DFT results

Compound; Space group; Case; Functional; Remark; Substitution energy [eV]
scandium dioxide; C2/m; point defect Mg_{Sc}, 1-in-8 replacement; DFT-HSE06; doubtful: it includes the strain energy of another functional's geometry; 5.52